Simulation summary

optB86b-vdW predicts that AlLa2Si2 (Immm) has a mean atomic volume of 23.2 Å³/atom. WC gives MoNb2Hf (Immm) a D(E) averaged from about 0.2 eV below to about 0.2 eV above EF of 1.124 states/eV per atom and an average electron speed at the Fermi level of 4.070 10⁵ m/s. r²SCAN+D3(BJ) predicts that VCu2Cl6 (R3) has a net magnetic moment μ of 0.11 Bohr magnetons per atom. MACE-MPA-0 (machine-learned potential) predicts that SrBaGeS4 (P21/m) ([100] axis strained uniaxially by -1.6%) has a strain energy per atom of 0.760 meV atom⁻¹ and a uniaxial stress σ (positive in tension) of -0.531 GPa.